Computed values

At the DFT-PBEsol level, a neutral Zr vacancy in BaZrO3 (I4/mcm) (30-atom cell) (remark: doubtful) shows a total spin moment m_s of the cell of 3.925 Bohr magnetons.
According to revPBE+D3, the neutral point defect V_In in InGa2N3 (P63mc, #186) (supercell size: 36 atoms) has a total spin moment m_s of the cell of 2.999 Bohr magnetons and a max. atomic spin moment m_s of 0.637 Bohr magnetons.
According to DFT-PBE, the point defect Si_N (site 2 of 7) in In5GaAlN7 (Cm, #8) (substitution level 1/21) (remark: doubtful: the moment doesn't fit the electron count, so bands are partly filled on this k-mesh) has a total spin moment m_s of the cell of 0.625 Bohr magnetons and a max. atomic spin moment m_s of 0.128 Bohr magnetons.
According to DFT-PBE, a neutral In vacancy in InGaO3 (R-3) (40-atom cell) has a total spin moment m_s of the cell of 3 Bohr magnetons and a max. atomic spin moment m_s of 0.435 Bohr magnetons.
At the DFT-PBEsol level, a neutral Ti vacancy in ZrTiO4 (Pmma) (48-atom cell) shows a total spin moment m_s of the cell of 4 Bohr magnetons and a max. atomic spin moment m_s of 0.735 Bohr magnetons.
According to DFT (LDA), the point defect O_N (next to 3 In and 3 Sc) in YScIn2N4 (R3m, #160) (O doping level: 25%) (remark: doubtful) has a total spin moment m_s of the cell of 0.134 Bohr magnetons and a max. atomic spin moment m_s of 0.067 Bohr magnetons.
At the DFT-PBE level, the neutral point defect H_i in LaCoSi (P4/nmm, #129) (supercell size: 24 atoms) (remark: doubtful) shows a total spin moment m_s of the cell of 1.948 Bohr magnetons.
According to DFT (LDA), the point defect Se_As in icosahedral boron arsenide (B6As) (substitution level 1/4) (remark: doubtful) has a total spin moment m_s of the cell of 0.203 Bohr magnetons and a max. atomic spin moment m_s of 0.081 Bohr magnetons.
At the DFT-PBE level, the neutral point defect Ga_P in GaAlP2 (P-4m2, #115) (supercell size: 32 atoms) (remark: doubtful: the moment doesn't fit the electron count, so bands are partly filled on this k-mesh) shows a total spin moment m_s of the cell of 0.889 Bohr magnetons and a max. atomic spin moment m_s of 0.098 Bohr magnetons.
According to DFT-PBEsol, P substituting for O in ZrO2 (P42/nmc) (6.25% P) has a total spin moment m_s of the cell of 1 Bohr magnetons and a max. atomic spin moment m_s of 0.290 Bohr magnetons.
At the B3LYP level, As substituting for S (next to 1 Cd and 3 Hg) in CdHgS2 (P3m1) (1 in 18) shows a total spin moment m_s of the cell of 1 Bohr magnetons and a max. atomic spin moment m_s of 0.165 Bohr magnetons.
At the PW91 level, the point defect Se_Cl (next to 1 Ag and 5 Li) in Li4AgCl5 (I4/mmm, #139) (Se doping level: 10%) shows a total spin moment m_s of the cell of 0.933 Bohr magnetons and a max. atomic spin moment m_s of 0.434 Bohr magnetons.
At the DFT-PBE level, the neutral point defect V_Mg in KMgBi (P4/nmm, #129) (supercell size: 24 atoms) (remark: doubtful) shows a total spin moment m_s of the cell of 0.221 Bohr magnetons and a max. atomic spin moment m_s of 0.026 Bohr magnetons.
At the DFT-PBEsol level, the neutral point defect V_B in BSbO4 (I-4, #82) (supercell size: 24 atoms) (remark: doubtful: two programs disagree under PBEsol) shows a total spin moment m_s of the cell of 3 Bohr magnetons and a max. atomic spin moment m_s of 0.465 Bohr magnetons.
According to PBE+D3(BJ), the neutral point defect V_Ge in CdZnSnGeO6 (R3, #146) (supercell size: 40 atoms) has a total spin moment m_s of the cell of 4 Bohr magnetons and a max. atomic spin moment m_s of 0.448 Bohr magnetons.
According to DFT-PBEsol, the neutral point defect Bi_Sr in a sheet of SrBiTe2F (supercell size: 20 atoms) (remark: doubtful: the moment doesn't fit the electron count, so bands are partly filled on this k-mesh) has a total spin moment m_s of the cell of 0.778 Bohr magnetons and a max. atomic spin moment m_s of 0.100 Bohr magnetons.
At the AM05 level, the neutral point defect V_Ga in InGaPAs (R3m, #160) (supercell size: 28 atoms) (remark: doubtful) shows a total spin moment m_s of the cell of 0.000 Bohr magnetons and a max. atomic spin moment m_s of 0.000 Bohr magnetons.
At the DFT-PBE level, Cd substituting for Y in LaYO3 (P3m1) (1 in 6) (remark: doubtful: a missing or small moment may come from starting with too little spin, or none) shows a total spin moment m_s of the cell of 0.000 Bohr magnetons and a max. atomic spin moment m_s of 0.000 Bohr magnetons.
At the DFT-PBEsol level, the point defect Zr_Ta in K2TaNbO6 (Pm, #6) (substitution level 1/4) (remark: doubtful) shows a total spin moment m_s of the cell of 0.362 Bohr magnetons and a max. atomic spin moment m_s of 0.032 Bohr magnetons.
According to DFT-PBE, the point defect Ga_Si in GeSi2O6 (C2, #5) (substitution level 1/8) has a total spin moment m_s of the cell of 1 Bohr magnetons and a max. atomic spin moment m_s of 0.145 Bohr magnetons.
According to r²SCAN+rVV10, the neutral point defect V_Y in YScB2O6 (R-3, #148) (supercell size: 40 atoms) has a total spin moment m_s of the cell of 3 Bohr magnetons and a max. atomic spin moment m_s of 0.303 Bohr magnetons.
At the DFT (r2SCAN) level, the point defect Zr_Sc in wolframite-type ScTaO4 (substitution level 1/4) shows a total spin moment m_s of the cell of 1 Bohr magnetons and a max. atomic spin moment m_s of 0.099 Bohr magnetons.
At the LAK level, the point defect Bi_Hf in cubic perovskite SrHfO3 (substitution level 1/8) (remark: doubtful) shows a total spin moment m_s of the cell of 0.481 Bohr magnetons and a max. atomic spin moment m_s of 0.113 Bohr magnetons.
At the rev-vdW-DF2 level, the point defect Co_Si (next to 4 Ge) in SiGe (Amm2, #38) (-1.2% biaxial strain in the (100) plane (cubic {110}), 1 in 16 substituted) (remark: doubtful: the moment doesn't fit the electron count, so bands are partly filled on this k-mesh) shows a total spin moment m_s of the cell of 0.659 Bohr magnetons and a max. atomic spin moment m_s of 0.476 Bohr magnetons.